First-principles data

We ran DFT (LDA) on PbHgS₂ (lead mercury sulfide) (No. 156) and found that its electron band mass is 0.16 m_0.
When AlAu₂InS₂Se₂ (No. 5) is calculated with DFT-r2SCAN (remark: doubtful: two programs disagree under PBEsol), the computed Eg (direct) is 2.212 eV.
We ran MACE-MPA-0 (machine-learned potential) on intermetallic V₄Cr₃Fe (No. 5) and found that its B0 is 224 GPa.
When BaMgO₂ (barium magnesium oxide) (No. 123) is calculated with DFT-HSE06, the theoretical density is 4.858 g cm⁻³, the average distance from each atom to its closest neighbor is 2.526 Å, the average distance from Mg to its 6 nearest neighbors is 2.548 Å and the average distance from Ba to its 6 nearest neighbors is 2.548 Å.
We ran DFT-PBEsol on intermetallic MoCo₄Al₃ (No. 123) and found that its C13 is 159.6 GPa, its C33 is 299.5 GPa, its C44 is 132.2 GPa, its maximum spin magnetic moment on a single atom is 0.761 μ_B, its Voigt-Reuss-Hill Poisson ratio ν_VRH is 0.285 and its polycrystalline P-wave velocity is 6.892 km s⁻¹.
When HfNbF₆ (hafnium niobium fluoride) (No. 225) is calculated with DFT-r2SCAN (remark: doubtful: the cells may be in different spin or electronic states, so their differences needn't come from the stated change), the lowest zone-center optical phonon frequency (negative if imaginary) is 66.34 cm⁻¹.
When Sr₂ZrPdO₆ (strontium zirconium palladium oxide) (No. 225) is calculated with DFT-PBEsol, the B0 is 173 GPa.
We ran HSE06+BSE on zincblende AlN and found that its RI at 589 nm (incl. excitons) is 2.285. Measurements on AlN (wurtzite, P63mc) find a refractive index of 2.15 (300 K, infrared).
We ran DFT-r2SCAN on Pt₅SnP (platinum tin phosphide) (No. 123) and found that its lowest zone-center optical phonon frequency (negative if imaginary) is 49.61 cm⁻¹.
We ran DFT-r2SCAN on K₂Li₂PtO₄ (potassium lithium platinum oxide) (No. 12) ([001] axis strained uniaxially by -0.5%) and found that its mean atomic volume is 12.0 Å^3/atom.
We ran OFR2 on Mo3W3Pt2 (R32) and found that its mean atomic volume is 15.4 Å^3/atom.
We ran vdW-DF2 on B2 AlIr (No. 221) and found that its DOS near EF (about ±0.2 eV) is 0.416 states/eV per atom and its average vF is 3.029 10⁵ m/s.
We ran PET-OMat-S (machine-learned potential) on BaSr2CdTe4 (Cmmm) and found that its enthalpy of formation is -1.34 eV per atom.
We ran PET-OMat-S (machine-learned potential) on AsS₂Y₃ (No. 164) and found that its lowest zone-center optical phonon frequency (negative if imaginary) is 105.1 cm⁻¹.
When intermetallic Hf₃Rh₆Zn₂Ga (No. 71) is calculated with DFT (LDA), the DOS near EF (about ±0.4 eV) is 0.471 states/eV per atom.
We ran DFT (LDA) on S₄Te₂Zr₃ (No. 164) and found that its DOS near EF (about ±0.2 eV) is 0.277 states/eV per atom.
We ran DFT-r2SCAN on Hg3Se2Te (C2) and found that its mean atomic volume is 29.7 Å^3/atom.
We ran DFT-HSE06 on CGe₃Si₂SnTa (No. 8) and found that its DOS near EF (about ±0.2 eV) is 0.252 states/eV per atom.
We ran EAM (force field) on intermetallic Zr₂MoAu (No. 225) and found that its B0 is 153 GPa.
We ran DFT-HSE06 on Rb₃CdH₅ (rubidium cadmium hydride) (No. 140) (biaxially strained by +0.8% in the (001) plane) and found that its computed Eg (direct) is 4.241 eV.
We ran SCAN on HfRuI6 (P-31m) and found that its computed electronic band gap is 1.62 eV.
When RbSc₂Cl₇ (rubidium scandium chloride) (No. 65) (biaxially strained by +1.5% in the (001) plane) is calculated with DFT-r2SCAN, the E(ε) − E(0) is 3.587 meV per atom and the average in-plane normal stress (+ tensile, − compressive) is 1.401 GPa.
We ran DFT-HSE06 on Ca4PbTeSe4 (I4/m) and found that its computed electronic band gap is 2.20 eV.
We ran DFT-PBEsol on intermetallic BaMgPd₂Zn₂ (No. 164) (biaxially strained by +0.5% in the (112̄0) plane) and found that its computed electronic band gap is 0.00 eV.